{"formula": "Co at the coincidence interface of Rh(111) with Al-terminated α-Al2O3(0001)", "case": "most stable site, one solute atom per 0.75 nm², matched at 3:1 surface cells, rotated by 30°, Al2O3 strained by -2.2% and -2.2%", "xc": "DFT (r2SCAN)", "remark": "an idealized interface, with no sites tried inside the Al2O3; the host has moments that may be an artifact", "d_min(Co-Rh) at the Co solute [Å]": 2.61, "Hirshfeld spin moment of the Co solute [μB]": 2.22, "Voronoi volume VV of solute Co [Å3]": 13.2}
{"formula": "interfacial Co in the Rh(111)/Si₃N₄(0001) coincidence interface (beta polymorph of Si₃N₄)", "case": "minimum-energy site, areal solute density 1/1.56 nm⁻², commensurate 25:3 surface cells, θ = 30°, ε(Si₃N₄) = 2%, 2%", "xc": "DFT (r2SCAN)", "remark": "an idealized interface, with no sites tried inside the Si3N4", "d_min(Co-Rh) at the Co solute [Å]": 2.64, "q_Bader of the Co solute [e]": 0.53, "Hirshfeld spin moment of the Co solute [μB]": 2.20, "Voronoi volume VV of solute Co [Å3]": 13.4}